orthorhombic germanium monosulfide (Pnma, #62)
functional: PBE
remark: of the electrons alone, at long wavelengths
refractive index (RI): 3.35
n_max − n_min: 0.103
experimental value: refractive index 3.267 (at 589 nm)